{"formula": "HfSiO4", "sg": "Cmmm, no. 65", "case": "(010) face, 6.5 Å film", "xc": "SevenNet-0 (machine-learned potential)", "γ_surf [J/m2]": 0.93}
{"formula": "TiGaO3", "sg": "R3c, no. 161", "xc": "SCAN", "N(E) within ~0.4 eV of E_F [states/eV per atom]": 0.506, "DOS spin polarization near E_F [%]": 98.67, "maximum atom-resolved spin moment [μ_B]": 0.878}
{"formula": "Ga3PAs2", "sg": "P3m1, no. 156", "case": "(11-20) face, 9.9 Å film", "xc": "DFT-PBE", "ionization potential (IP) [eV]": 4.92}
{"formula": "GeSiN2O", "sg": "P21, no. 4", "case": "(001) face, 4.8 Å film", "xc": "DFT-PBEsol", "ionization potential (IP) [eV]": 6.56}
{"formula": "TaNb2Al9", "sg": "Immm, no. 71", "case": "(001) face, 17.2 Å film", "xc": "DFT-PBEsol", "N(E) within ~0.2 eV of E_F [states/eV per atom]": 0.345}
{"formula": "FeSb2", "sg": "Pnnm", "case": "(001) surface, 4.7 Å film", "xc": "DFT-PBEsol", "work function φ [eV]": 4.21}
{"formula": "alpha-HgI2", "sg": "P42/nmc", "case": "sheet, 2 layers", "xc": "PBE+D3(BJ)", "CBM depth below vacuum [eV]": 4.50}
{"formula": "Ga3Al3Sb5P", "sg": "Cm, no. 8", "xc": "PBE+D3(BJ)", "remark": "doubtful: it includes the strain energy of another functional's geometry", "energy relative to the composition-weighted average of GaAlP2 and GaAlSb2 in their Cm forms [meV per atom]": 37.24}